First-principles data

DD-RSH-CAM run on 2H-MoSe2 [P63/mmc], interstitial silicon atom (remark: a lower state may be missing; this method missed its lab check) finished: (2+/0) defect level above the top of the valence band = 0.40 eV, (2+/0) defect level below the bottom of the conduction band = 0.99 eV
optB88-vdW//rev-vdW-DF2 run on loss of one O atom from adsorbed HCOOH to the Ru(10-11) surface, leaving CHOH* and O* (remark: the same calculation in rev-vdW-DF2 missed its lab check) finished: barrier height from the adsorbed reactant to the transition state = 0.56 eV, ETS relative to the gas-phase reactant = -0.51 eV
scalar-relativistic r²SCAN run on H–Rh pair (neutral atoms, isolated), lowest state found, referenced to the free atoms (remark: not checked against measurements) finished: pair potential V(r) at r = 0.6 Å = 56.76 eV, pair potential V(r) at r = 0.7 Å = 30.81 eV, pair potential V(r) at r = 0.8 Å = 16.51 eV, pair potential V(r) at r = 0.9 Å = 8.257 eV, pair potential V(r) at r = 1 Å = 3.340 eV, pair potential V(r) at r = 1.1 Å = 0.387 eV
HSE run on cubic Y2O3, palladium on the yttrium site, substitutional 8a site bonded to 6 O, mean bond length at the site 2.28 Å, atoms exchanged with the pure elemental phases (remark: a hybrid suits this metal reservoir poorly; not checked against measurements) finished: defect formation energy of the -3 charge state for EF at the valence band edge = 19.84 eV
PBE0-D3(BJ)//ωB97X-D3(BJ) run on bimolecular oxidative-addition reaction between Co(CH2CHCH2)(CO)2(g) and H2(g) producing CoH2(CH2CHCH2)(CO)2(g) (remark: the same calculation in ωB97M-V missed its lab check on activation energies) finished: relative enthalpy ΔH of the singlet TS in step 2 of 2 at 298 K (separated reactants as zero) = 27.7 kJ/mol
ωB97M-V//r²SCAN+rVV10 run on HfF4 (100) surface, reaction Hf(py)* + pyridine(g) → Hf(py)2* (py = pyridine) at a top Hf atom (originally bonded to 6 F), 1.52 nm² surface cell (remark: not checked against measurements; a state may be metastable) finished: reaction energy of the ligand uptake step = -1.10 eV
r²SCAN with a full core hole run on amorphous In-Ga-Zn oxide (In:Ga:Zn = 1:1:4), O atom (neighbours Zn at 1.93 Å (which has 2 O), Zn at 2.05 Å (4 O), In at 2.14 Å (5 O), In at 2.15 Å (5 O); 3.14 Å from the defect) at an O vacancy (charge 0; the missing O was bonded to 1 In and 3 Zn; nearest metals Zn at 1.5 Å, Zn at 1.7 Å, Zn at 1.8 Å, In at 2.3 Å and Zn at 3.3 Å) (remark: such values missed their lab check; a learned potential made the glass) finished: oxygen K-edge absorption threshold shift ΔE relative to the same atom in the absence of the defect = 0.21 eV, ΔE_centroid (O K-edge XAS, relative to the same atom without the defect) = 0.13 eV
rev-vdW-DF2//r²SCAN+rVV10 run on bare TiN(100), reaction RuO4 → RuO3* + O* at a full inhibitor layer of acetylacetone (enol) (bound by Hacac → C5H7O2* + ½ H2; 3.4 per nm²), 1.78 nm² cell (remark: not checked against measurements; from a constrained structure, not a true saddle; the top may be a constrained point on the way into the layer) finished: ETS relative to the separated reactants = -0.27 eV, shift of the transition-state energy by the inhibitor, inhibited less uninhibited surface, each at its best site = 5.34 eV